Computed values

Crystal, Functional, Remark, Result
amorphous Si0.59B0.24Zr0.17O1.88, r2SCAN with HSE06's shift, a learned potential made the glass, computed Tauc bandgap Eg 6.04 eV; refractive index n at λ = 633 nm 1.591
amorphous Si63B37 oxynitride with 27% N, r2SCAN with HSE06's shift, a learned potential made the glass, computed Tauc bandgap Eg 6.21 eV; refractive index n at λ = 633 nm 1.583
amorphous Ta0.52Bi0.48O2.02, r2SCAN with HSE06's shift, a learned potential made the glass, computed Tauc bandgap Eg 3.90 eV; refractive index n at λ = 633 nm 2.259
amorphous Si0.67B0.33OxNy (N/(N+O) = 0.58), r2SCAN with HSE06's shift, a learned potential made the glass, computed Tauc bandgap Eg 4.73 eV; refractive index n at λ = 633 nm 1.808
amorphous Al0.88Si0.12O1.56, r2SCAN with HSE06's shift, a learned potential made the glass, computed Tauc bandgap Eg 5.70 eV; refractive index n at λ = 633 nm 1.651
amorphous Zn0.56Ge0.28W0.16O1.6, r2SCAN with HSE06's shift, a learned potential made the glass, computed Tauc bandgap Eg 3.94 eV; refractive index n at λ = 633 nm 1.918
amorphous Ge0.25S0.25Se0.25Te0.25, r2SCAN with HSE06's shift, "a learned potential made the glass; this method failed a lab check: Tauc gap, between like materials", computed Tauc bandgap Eg 1.24 eV
amorphous Sb36Ge24Si10S30, r2SCAN with HSE06's shift, "a learned potential made the glass; this method failed a lab check: Tauc gap, between like materials", computed Tauc bandgap Eg 0.491 eV
amorphous Si0.95B0.05OxNy (N/(N+O) = 0.35), r2SCAN with HSE06's shift, a learned potential made the glass, computed Tauc bandgap Eg 5.33 eV; refractive index n at λ = 633 nm 1.668
amorphous Zr0.5Ti0.33Bi0.17O1.915, r2SCAN with HSE06's shift, a learned potential made the glass, computed Tauc bandgap Eg 4.02 eV
amorphous Si0.53Al0.19Y0.18Zr0.1OxNy (N/(N+O) = 0.18), r2SCAN with HSE06's shift, a learned potential made the glass, computed Tauc bandgap Eg 4.80 eV; refractive index n at λ = 633 nm 1.766
amorphous Ti0.74Nb0.2Pb0.06O2.04, r2SCAN with HSE06's shift, a learned potential made the glass, computed Tauc bandgap Eg 3.98 eV; refractive index n at λ = 633 nm 2.401
amorphous S5Sb40Se45Te10, r2SCAN with HSE06's shift, "a learned potential made the glass; this method failed a lab check: Tauc gap, between like materials", computed Tauc bandgap Eg 1.19 eV
amorphous Ge17Ag10Se45S28, r2SCAN with HSE06's shift, "a learned potential made the glass; this method failed a lab check: Tauc gap, between like materials", computed Tauc bandgap Eg 1.48 eV
amorphous Ge17Se50Te33, r2SCAN with HSE06's shift, "a learned potential made the glass; this method failed a lab check: Tauc gap, between like materials", computed Tauc bandgap Eg 1.11 eV
amorphous La0.5Hf0.42Pb0.08O1.67, r2SCAN with HSE06's shift, a learned potential made the glass, computed Tauc bandgap Eg 4.47 eV; refractive index n at λ = 633 nm 2.099
amorphous Si0.78Mg0.22OxNy (N/(N+O) = 0.15), r2SCAN with HSE06's shift, a learned potential made the glass, computed Tauc bandgap Eg 5.81 eV; refractive index n at λ = 633 nm 1.608
amorphous Si0.5K0.3B0.1P0.1O1.55, r2SCAN with HSE06's shift, a learned potential made the glass, computed Tauc bandgap Eg 6.73 eV; refractive index n at λ = 633 nm 1.474
amorphous Hf67Si28Al5 oxynitride with 50% N, r2SCAN with HSE06's shift, a learned potential made the glass, computed Tauc bandgap Eg 3.60 eV; refractive index n at λ = 633 nm 2.258
amorphous Al40Ta40Ti20 oxide, r2SCAN with HSE06's shift, a learned potential made the glass, computed Tauc bandgap Eg 4.32 eV; refractive index n at λ = 633 nm 2.017
amorphous B0.64Si0.19Al0.17OxNy (N/(N+O) = 0.5), r2SCAN with HSE06's shift, a learned potential made the glass, computed Tauc bandgap Eg 4.76 eV; refractive index n at λ = 633 nm 1.738
amorphous Ge18Sb15Ga10Te57, r2SCAN with HSE06's shift, "a learned potential made the glass; this method failed a lab check: Tauc gap, between like materials", computed Tauc bandgap Eg 0.722 eV
amorphous Si0.69Al0.24Ca0.07O1.81, r2SCAN with HSE06's shift, a learned potential made the glass, computed Tauc bandgap Eg 6.87 eV; refractive index n at λ = 633 nm 1.526
amorphous As50P8Se42, r2SCAN with HSE06's shift, "a learned potential made the glass; this method failed a lab check: Tauc gap, between like materials", computed Tauc bandgap Eg 1.26 eV